Computed values

Crystal & Space group & Case & Theory & Remark & ¹⁷⁷Hf isotropic hyperfine parameter a$_{iso}$ [MHz] & ¹⁷⁷Hf anisotropic hyperfine parameter b (A∥ = a + 2b) [MHz] \\
\hline
ferroelectric orthorhombic HfO$_2$ & - & F–Y complex (FO–YHf), charge -1, spin 1/2, on the O site with 3 Hf at a mean 2.10 Å, about C1 symmetry, nucleus: Hf with 6 O at 2.07 to 2.40 Å and 1 F at 2.16 Å, with the most spin & PBEsol on HSE06 geometries & hardly checked against measurements for such a metal; this charge is never the stable one; the electron may be partly the host's own; the orbital term is left out, and may be large; the isotropic part lacks core polarization & 9.97 & 7.14 \\
HfZrO$_4$ & Pc & C–Mg complex (CO–MgHf), polar orthorhombic phase, Hf and Zr in alternate (001) planes, charge -1, spin 1/2, on the O site with 2 Hf and 1 Zr at a mean 2.11 Å, about C1 symmetry, nucleus: Hf with 6 O at 2.10 to 2.38 Å and 1 C at 2.21 Å, 2.21 Å from the atom with the most spin & r2SCAN on HSE06 geometries & the isotropic part lacks core polarization & 101 & 8.26 \\